| Crystal | Space group | System | Functional | Lowest zone-center optical phonon frequency (negative if imaginary) [1/cm] | ⟨ε∞⟩ | Polarization-averaged long-wavelength refractive index | Double refraction (ne − no) |
|---|---|---|---|---|---|---|---|
| Mg₂ZnO₃ | P3̄m1 | -1% uniaxial deformation along [0001] | PBEsol+D3(BJ) | 151.8 | 3.743 | 1.935 | -0.029 |